| compound | symmetry | system | method | remark | result |
|---|---|---|---|---|---|
| CF2 adsorbed on InP(100)-(2×2), ending in P dimers with one H each | - | adsorbed without dissociation, 0.72/nm² | RPBE-D3//r2SCAN+rVV10 | not checked against measurements; at best metastable, as a reacted form is lower in r2SCAN+rVV10; a bond of the surface opens | adsorption energy (negative if bound) -1.26 eV |
| amorphous In-Zn oxide (In:Zn = 5:1) | - | In atom (bonded to 5 O at 2.05 to 2.42 Å), defect-free, quenched sample 7 | r2SCAN with semicore states | such values missed their lab check, which had only other elements; a learned potential made the glass | quadrupole coupling C_Q of ¹¹⁵In -254 MHz |
| OH adsorbed on Ir(211) precovered with 1.6 (Cp) per nm² | - | 1.82 nm² cell | rev-vdW-DF2 | - | shortest bond from adsorbate O to surface Ir 2.12 Å; O-H bond length within the adsorbate 0.98 Å |
| LaF3 (0001) | - | reaction La(NH2)* + F* + NH3(g) → La(NH2)2* + HF(g) at a top La atom (originally bonded to 9 F), surface area of 1.33 nm² per cell | HSE06-D3(BJ)//r2SCAN+rVV10 | not checked against measurements; a state may be metastable | reaction energy of the ligand's uptake 1.56 eV |
| pristine aluminum (111) substrate | - | C atom (bonded to 3 H and N; one of 6 alike) of intact adsorbed ZrCp(NMe2)3, at a coverage of 0.91/nm² | r2SCAN on r2SCAN+rVV10 geometries | partly dissociated, with a bond stretched by over 18% | Bader charge of C (ground state) 0.29 e; range of the initial-state C 1s shifts over the like atoms (highest less lowest) 0.26 eV |
| pristine (111) facet of Pt | - | ordered monolayer of the amine C4H11N (R-NH2 → RNH2*, R = butyl), 2-molecule cell, 4.28 molecules/nm² | rev-vdW-DF2 | not checked against measurements | reaction energy per molecule (from the uncoated surface and the gas, negative if favourable) -1.29 eV; reaction energy per area (from the uncoated surface and the gas, negative if favourable) -5.5 eV/nm²; work function of the uncoated surface 5.99 eV |
| 4H-SiC | P63mc | Si antisite on the C site adjacent to the C vacancy (Si_C–V_C), one C(h) and one C(k) site, total magnetic moment 1 μB in charge state +1 and 0 μB in charge state 0, metastable configuration for charge +1 | HSE | from an extrapolated curve; such barriers missed their lab check, and real ones can be far lower | classical capture barrier from the configuration-coordinate curves (hole capture at charge 0) 0.42 eV |
| monoclinic ZrO2 | - | Nb incorporated on the Zr sublattice adjacent to interstitial F (Nb_Zr–F_i), charge -1, spin 1/2, about C1 symmetry, nucleus: Zr with 7 O at 2.06 to 2.24 Å, 3.42 Å from the atom with the most spin | r2SCAN on HSE06 geometries | not checked against measurements | quadrupole coupling eQVzz/h of ⁹¹Zr -26.0 MHz |
| wurtzite-type Zn0.67Mg0.33O(0001) capacitor with C-terminated TiC(111) electrodes at zero bias | - | film 8 cation layers thick, zigzag-chain ordering of the rarer cation, NaCl-type TiC coherently strained to the film, monodomain, layers numbered from the interface at the tail of P | r2SCAN+rVV10 | not checked against measurements; the electrode is strained by up to 6.1%; an electrode reconstructed; an interface reacted | mean cation Bader charge in cation plane 7 1.30 e; mean cation Bader charge in cation plane 8 1.00 e |
| pristine W(110) slab | - | band of the skeletal bend at C bonded to two C, N and two W (mixed with the symmetric W-C stretch of C bonded to two C, N and two W; the 3rd highest in wavenumber of 3 such; one mode per cell) at the reacting site after the step aniline → NHPh* + H* (aniline dissociates at a bond to H), in-plane cell area of 1.1 nm² | rev-vdW-DF2 | not checked against measurements; the product may have lower forms | infrared intensity (per cell, field normal to the surface) 0.1 km/mol |
| TaAs | I41md | unsupported (001) film with a thickness of 4.1 nm, made, asymmetric slab of 28 atomic layers, Ta-terminated top surface, 300 K, transport along the higher-conductivity in-plane <100> direction | PBEsol on rescaled r2SCAN geometries | not checked against measurements; the relaxation wasn't fully converged | ballistic conductance per width 10.3 G₀/nm; ballistic conductance per cross-sectional area 0.195 ×10¹⁵ S/m²; ratio to the bulk's ballistic conductance per area 4.81; ratio to the bulk's conductivity (at the same constant relaxation time) 3.59; share of the ballistic conductance in the majority spin channel 52 % |
| amorphous ternary oxide containing indium and zinc in a mole ratio of 1 to 1 | - | Zn atom (bonded to 4 O; 2.61 Å from the defect) at interstitial H (charge -1; as H on metal; nearest metals In at 1.8 Å, Zn at 2.6 Å, In at 3.1 Å, Zn at 3.1 Å and Zn at 3.1 Å) | r²SCAN | not checked against measurements; a learned potential made the glass; usually not the lowest form at this charge; without the cell's charged background, about 0.2 eV higher per unit of positive charge; with the core hole its sign may differ | initial-state Zn 1s binding-energy shift (relative to its element's mean in the defect-free film) -0.26 eV; initial-state Zn 1s binding-energy shift (relative to the same atom without the defect) 0.03 eV |
| the reaction Si3H8* → SiH3SiH2SiH2* + H* on Co/Si-terminated CoSi(100) precovered with 3.4 CH2CHCH2 per nm² | - | 1.17 nm² cell | optB88-vdW//rev-vdW-DF2 | the same calculation in rev-vdW-DF2 missed its lab check on clean surfaces' barriers; the layer rearranges into a higher form than its reference, and a lower one may exist; the top lies below the separated reactants or products | reverse activation barrier from the separately adsorbed products -0.20 eV; energy of the transition state relative to the gas-phase reactant -1.41 eV |
| Q³ α-cristobalite SiO2(101) surface (4.9 SiOH nm⁻²) | - | band of the Hf-N stretch of N bonded to two C and Hf (mixed with the rock of CH3 bonded to C; one mode per cell) at the reacting site before the step O-Hf(NEtMe)(OH)2* + H2O → O-Hf(OH)3* + HNEtMe (earlier: Hf(NEtMe)4 binds at O-H and loses NEtMe as HNEtMe, then H2O replaces the grafted group's NEtMe with OH, releasing HNEtMe (twice)), in-plane cell area of 1.6 nm² | rev-vdW-DF2 | such values missed their lab check in r2SCAN+rVV10; less sure, as it couples to atoms that were held | harmonic wavenumber 557 cm-1 |
| amorphous InGaZnO_x (In/Ga/Zn molar ratio 3/1/2) | - | O atom (neighbours Ga at 1.90 Å (which has 4 O), Zn at 1.98 Å (4 O), In at 2.13 Å (5 O); 1.72 Å from the defect) at an O vacancy (charge +2; the missing O was bonded to 3 In and 1 Ga; nearest metals Ga at 2.2 Å, In at 2.3 Å, In at 2.4 Å, In at 2.5 Å and Zn at 3.2 Å) | LAK with a full core hole on r2SCAN geometries | such values missed their lab check; a learned potential made the glass | shift of the onset of the O K-edge absorption (relative to the same atom without the defect) -0.05 eV; shift of the centroid of the O K-edge absorption (relative to the same atom without the defect) -0.90 eV |
| BCl2NH2 + NH3 → BCl(NH2)2 + HCl (gas-phase protonolysis) | - | - | PW6B95-D3(BJ)//ωB97X-D3(BJ) | the same calculation in ωB97M-V missed its lab check on activation energies | activation enthalpy at 298 K (from separated reactants, singlet path) 36.2 kJ/mol |
| pristine copper (111) substrate | - | C atom (bonded to 2 H and 2 C; one of 2 alike) of intact adsorbed (di-sec-butylamino)silane, at a coverage of 1.14/nm² | RPBE ΔSCF on r2SCAN+rVV10 geometries | its lab check passed, but had no case like this | core-level C 1s binding energy (from the Fermi level, calibrated to one measured line) 284.67 eV |
| the reaction Rh(EtCp)(cod)* → Rh(cyclo[CCH2CH2CHCHCH2CH2CH])(EtCp)* + H* on Rh(211) precovered with 7.9 O per nm² | - | 1.78 nm² cell, cod: 1,5-cyclooctadiene | r2SCAN+rVV10//rev-vdW-DF2 | the same calculation in rev-vdW-DF2 missed its lab check on clean surfaces' barriers; the layer rearranges into a higher form than its reference, and a lower one may exist; the slab's lower magnetic state isn't used; it binds differently on the clean surface | energy of the transition state less that on the clean surface, both relative to the gas 2.12 eV |
| wurtzite GaN | P63mc | As on N's site next to Fe on Ga's site, charge +1, spin 2, about C3v symmetry, nucleus: Fe with 3 N at 1.91 Å and 1 As at 2.30 Å, part of the defect and with the most spin | PBEsol on HSE06 geometries | may be spin-contaminated | net spin on the atom (in its Voronoi cell) 3.135 electrons |
| HfZrO4 | Pc | N incorporated on the O sublattice adjacent to Y incorporated on the Zr sublattice (N_O–Y_Zr), polar orthorhombic phase, Hf and Zr in alternate (001) planes, charge +1, at a 3-fold site of O, C1 symmetry, local vibrational mode: the only one, mainly a stretch of O-N | HSE06 at r2SCAN's lattice | its lab check passed, but had no case like this | harmonic wavenumber 1148 cm-1 |
| the reaction SiH3Cl* → SiH2Cl* + H* on Si-terminated TaSi2(10-12) precovered with 6.5 I per nm² | - | 1.53 nm² cell | harmonic transition-state theory on optB88-vdW//rev-vdW-DF2 | the same calculation in rev-vdW-DF2 missed its lab check on clean surfaces' barriers; the barrier may be far too high, as the path may not begin at the reactant's lowest pose; the surface itself rearranges; the layer rearranges into a higher form than its reference, and a lower one may exist; the search may have missed a lower arrangement of the layer; getting through the layer probably has a higher barrier | log10 of the reaction probability per collision from the gas (300 °C, if the layer doesn't block it) -12.0 |
| beta-Ga2O3 | C2/m | interstitial H next to interstitial O, net spin 1 μB at charge 0 and 0 μB at charge -1, in a metastable form at charge 0 | HISS + one-dimensional multiphonon theory with HSE06 coupling | one charge is never the lowest (negative U); the host also self-traps holes; from an extrapolated curve; near or past the s-wave limit, so it only shows fast capture; such values missed their lab check badly, and real capture can be far faster | direct multiphonon capture cross-section at 300 K (hole capture at charge -1) 5e-13 cm² |
| SiHCl3 + PH3 → PH2SiHCl2 + HCl (gas-phase protonolysis) | - | - | CCSD(T)//ωB97X-D3(BJ) | the same calculation in ωB97M-V missed its lab check on activation energies | activation enthalpy at 298 K (from separated reactants, singlet path) 173.0 kJ/mol |
| the transition state of the gas-phase protolysis SnCl2 + HI → SnClI + HCl | - | singlet path | ωB97X-D3(BJ) | - | H-Cl distance (forming bond) 1.72 Å; H-Cl Mayer bond order (forming bond) 0.30 |
| wurtzite-type GaN with zinc substituted on 4.17% and germanium on 4.17% of the cation sites | - | unstressed, one Ga44Zn2Ge2N48 SQS, uniform polarity inversion across the flat-layer hexagonal state | LDA | the same calculation in r2SCAN+rVV10 missed its lab check; real films switch at far lower fields | intrinsic coercive field from the path's steepest slope (forward) 40.5 MV/cm; intrinsic coercive field from the path's steepest slope (backward) 40.8 MV/cm |
| precursor complex in the gas-phase ligand metathesis of WBr5 with Al(CH3)3 giving W(CH3)Br4 and Al(CH3)2Br | - | spin multiplicity 2 | ωB97M-V//ωB97X-D3(BJ) | not checked against measurements; strong spin-orbit coupling is left out | enthalpy at 298 K relative to the separated reactants -33.2 kJ/mol |
| the reaction AlH3(N(CH3)3)* → AlH2(N(CH3)3)* + H* on Al-terminated γ-TiAl(110) precovered with 8.8 CH3 per nm² | - | 1.37 nm² cell | RPBE//rev-vdW-DF2 | the surface itself rearranges; counts from the reactant's rearranged layer; the search may have missed a lower arrangement of the layer; may include a further rebuilding of the surface; the layer is metastable | energy of the transition state relative to the gas-phase reactant 0.84 eV; energy of the transition state less that on the clean surface, both relative to the gas 1.58 eV |
| gaseous PMe2(SiMe3)⁺ | - | doublet, cation of: dimethyl(trimethylsilyl)phosphine | ωB97X-D3(BJ) | - | Hirshfeld charge on the P atom 0.33 e; Hirshfeld charge on each methyl ligand 0.14 e; Hirshfeld charge on the trimethylsilyl ligand 0.40 e; Hirshfeld spin population on the P atom 0.73; Hirshfeld spin population on each methyl ligand 0.08; Hirshfeld spin population on the trimethylsilyl ligand 0.10 |
| bare (-111) surface of monoclinic HfO2 | - | reaction AlMe2Cl → AlMeCl* + Me* (dissociative adsorption), in-plane supercell area of 1.31 nm² | transition-state theory on r2SCAN+rVV10 | this method missed its lab check on barriers; a higher saddle may lie on the way; other bonds change too | log10 of the rate constant of crossing the barrier in s⁻¹ (from the adsorbed state, 100 °C) 3.0; log10 of the rate constant of crossing the barrier in s⁻¹ (from the adsorbed state, 200 °C) 5.1; log10 of the rate constant of crossing the barrier in s⁻¹ (from the adsorbed state, 300 °C) 6.4; log10 of the rate constant of crossing the barrier in s⁻¹ (from the adsorbed state, 400 °C) 7.4 |
| polar orthorhombic (Pca21) ZrO2 with Lu on 6.25% of the cation sites and compensating vacancies on 1.56% of the O sites | - | (111) film at +2% biaxial strain, one quasi-random Zr30Lu2O63 cell, uniform polarization reversal with oxygen crossing the cation planes, through Pbcm | r²SCAN | the same calculation in r2SCAN+rVV10 missed its lab check; real films switch at far lower fields | intrinsic coercive field from the path's steepest slope (forward) 17.2 MV/cm; intrinsic coercive field from the path's steepest slope (backward) 16.1 MV/cm |
| the gas-phase dissociation IrCp(CO)(thf)⁺ → IrCp(thf)⁺ + CO | - | thf: tetrahydrofuran | ωB97M-V//ωB97X-D3(BJ) | not checked against measurements | dissociation energy at 0 K 2.19 eV |
| amorphous InGaZnO_x (In/Ga/Zn molar ratio 3/2/1) | - | O atom (bonded to 2 In and 1 Ga; 3.66 Å from the defect) at an O vacancy (charge +2; the missing O was bonded to 2 In, 1 Ga and 1 Zn; nearest metals Ga at 2.0 Å, In at 2.1 Å, Zn at 2.2 Å, In at 2.2 Å and In at 3.4 Å) | r²SCAN | such values missed their lab check; a learned potential made the glass | quadrupole coupling C_Q of ¹⁷O 5.23 MHz; field-gradient asymmetry η 0.72 |